1. diamond cubic Si (space group Fd-3m), Au on Si's site next to N on Si's site, charge +1, Cs symmetry, atom: the defect's N, with 3 Si as neighbours: r²SCAN ωE (stiffest axis, all other atoms clamped) 580 cm-1, Einstein-oscillator wavenumber ν̃_E for one atom vibrating along its second-stiffest axis in an otherwise rigid lattice 579 cm-1, lowest vibrational wavenumber from the single-atom partial Hessian (all other atoms frozen) 327 cm-1
2. β-trisilicon tetranitride, interstitial Si (Siᵢ), charge -2, Cs symmetry, atom: the defect's Si, with 2 N and 4 Si as neighbours: RPBE at r²SCAN's lattice ωE (stiffest axis, all other atoms clamped) 410 cm-1
3. α-quartz silicon dioxide (space group P3₂21, #154), S–C complex (SO–CO), charge 0, C1 symmetry, atom: the defect's C, with 1 S and 2 Si as neighbours: HSE06 at r²SCAN's lattice ωE (stiffest axis, all other atoms clamped) 1010 cm-1
4. 4H-SiC (space group P63mc), B on Si's site next to interstitial F, 4H polytype, charge 0, Cs symmetry, atom: the defect's B, with 1 F and 3 C as neighbours: r²SCAN (remark: the structure may be metastable in r2SCAN) ωE (stiffest axis, all other atoms clamped) 729 cm-1, Einstein-oscillator wavenumber ν̃_E for one atom vibrating along its second-stiffest axis in an otherwise rigid lattice 693 cm-1, lowest vibrational wavenumber from the single-atom partial Hessian (all other atoms frozen) 632 cm-1
5. ferroelectric orthorhombic hafnium dioxide, H–F complex (Hᵢ–F_O), charge 0, at a 3-fold site of O, C1 symmetry, atom: the defect's H, with 2 Hf, 1 F and 4 O as neighbours: r²SCAN ωE (stiffest axis, all other atoms clamped) 1580 cm-1, Einstein-oscillator wavenumber ν̃_E for one atom vibrating along its second-stiffest axis in an otherwise rigid lattice 1225 cm-1, lowest vibrational wavenumber from the single-atom partial Hessian (all other atoms frozen) 1039 cm-1
6. HfZrO₄ (hafnium zirconate) (space group Pc, #7), H–C complex (Hᵢ–C_O), polar orthorhombic phase, Hf and Zr in alternate (001) planes, charge -1, at a 4-fold site of O, C1 symmetry, atom: the defect's H, with 1 C, 1 Hf and 2 Zr as neighbours: r²SCAN ωE (stiffest axis, all other atoms clamped) 2859 cm-1, Einstein-oscillator wavenumber ν̃_E for one atom vibrating along its second-stiffest axis in an otherwise rigid lattice 1008 cm-1, lowest vibrational wavenumber from the single-atom partial Hessian (all other atoms frozen) 726 cm-1
7. zinc-blende InP (space group F-43m), Cd on In's site next to O on P's site, charge 0, C3v symmetry, atom: the defect's O, with 3 In as neighbours: r²SCAN (remark: the structure may be metastable in r2SCAN) ωE (stiffest axis, all other atoms clamped) 377 cm-1, Einstein-oscillator wavenumber ν̃_E for one atom vibrating along its second-stiffest axis in an otherwise rigid lattice 376 cm-1, lowest vibrational wavenumber from the single-atom partial Hessian (all other atoms frozen) 217 cm-1
8. wurtzite ZnO (space group P63mc), N on O's site next to interstitial H, charge 0, Cs symmetry, atom: the defect's N, with 1 H and 4 Zn as neighbours: r²SCAN ωE (stiffest axis, all other atoms clamped) 946 cm-1, Einstein-oscillator wavenumber ν̃_E for one atom vibrating along its second-stiffest axis in an otherwise rigid lattice 449 cm-1, lowest vibrational wavenumber from the single-atom partial Hessian (all other atoms frozen) 442 cm-1
9. baddeleyite (zirconium oxide), H–F complex (Hᵢ–Fᵢ), charge 0, C1 symmetry, atom: the defect's H, with 1 O and 1 Zr as neighbours: r²SCAN (remark: the structure may be metastable in r2SCAN) ωE (stiffest axis, all other atoms clamped) 3502 cm-1, Einstein-oscillator wavenumber ν̃_E for one atom vibrating along its second-stiffest axis in an otherwise rigid lattice 854 cm-1, lowest vibrational wavenumber from the single-atom partial Hessian (all other atoms frozen) 748 cm-1
10. c-boron nitride, C–Be complex (CN–BeB), charge 0, C3v symmetry, atom: the defect's Be, with 3 N and 1 C as neighbours: r²SCAN ωE (stiffest axis, all other atoms clamped) 926 cm-1, Einstein-oscillator wavenumber ν̃_E for one atom vibrating along its second-stiffest axis in an otherwise rigid lattice 905 cm-1, lowest vibrational wavenumber from the single-atom partial Hessian (all other atoms frozen) 524 cm-1
11. beta-gallia, H–Al complex (Hᵢ–Al_Ga), charge +1, at a 6-fold site of Ga, Cs symmetry, atom: the defect's H, with 1 O as neighbours: r²SCAN ωE (stiffest axis, all other atoms clamped) 3507 cm-1, Einstein-oscillator wavenumber ν̃_E for one atom vibrating along its second-stiffest axis in an otherwise rigid lattice 997 cm-1, lowest vibrational wavenumber from the single-atom partial Hessian (all other atoms frozen) 572 cm-1
12. C (carbon) (space group Fd-3m, #227), substitutional N atom (NC), charge 0, C3v symmetry, atom: the defect's N, with 3 C as neighbours: r²SCAN ωE (stiffest axis, all other atoms clamped) 948 cm-1, Einstein-oscillator wavenumber ν̃_E for one atom vibrating along its second-stiffest axis in an otherwise rigid lattice 933 cm-1, lowest vibrational wavenumber from the single-atom partial Hessian (all other atoms frozen) 749 cm-1
13. AlN (aluminium nitride), C–Be complex (CN–BeAl), charge 0, C3v symmetry, atom: the defect's C, with 3 Al as neighbours: HSE06 at r²SCAN's lattice ωE (stiffest axis, all other atoms clamped) 713 cm-1
14. Si2N2O (space group Cmc21), C on N's site next to interstitial H, charge 0, C1 symmetry, atom: the defect's H, with 1 C as neighbours: r²SCAN ωE (stiffest axis, all other atoms clamped) 2872 cm-1, Einstein-oscillator wavenumber ν̃_E for one atom vibrating along its second-stiffest axis in an otherwise rigid lattice 1010 cm-1, lowest vibrational wavenumber from the single-atom partial Hessian (all other atoms frozen) 972 cm-1
15. corundum (aluminium oxide), N–Hf complex (NO–HfAl), charge 0, C1 symmetry, atom: the defect's N, with 3 Al and 1 Hf as neighbours: r²SCAN (remark: the structure may be metastable in r2SCAN) ωE (stiffest axis, all other atoms clamped) 844 cm-1, Einstein-oscillator wavenumber ν̃_E for one atom vibrating along its second-stiffest axis in an otherwise rigid lattice 725 cm-1, lowest vibrational wavenumber from the single-atom partial Hessian (all other atoms frozen) 553 cm-1
16. c-indium sesquioxide, O–Zr complex (Oᵢ–Zr_In), charge +1, C1 symmetry, atom: the defect's O, with 1 O, 1 Zr and 1 In as neighbours: r²SCAN ωE (stiffest axis, all other atoms clamped) 712 cm-1, Einstein-oscillator wavenumber ν̃_E for one atom vibrating along its second-stiffest axis in an otherwise rigid lattice 525 cm-1, lowest vibrational wavenumber from the single-atom partial Hessian (all other atoms frozen) 244 cm-1